1. hexagonal CsTlMg2Cl6 (P-6m2, hexagonal): DFT-PBE (remark: doubtful: it includes the strain energy of another functional's geometry) energy of mixing from CsMgCl3 and TlMgCl3 in the P63/mmc structure 4.041 meV/atom